Within PBE+D3(BJ), SbTaCl8 (P2/m) is found to have a mean distance from the Cl site to its first shell of neighbours of 2.400 Å.
Li2AgCl3 (C2/m) was studied in DFT-PBE, where its mean distance from the Cl site to its first shell of neighbours equals 2.579 Å.